First-principles data

ScIn2Al2As5 (space group R3m) / r2SCAN meta-GGA / average volume per atom: 26 A^3/atom
MgO6Sc2Si (space group P-6m2, No. 187) / rigid-ion Morse (force field) / average volume per atom: 11 A^3/atom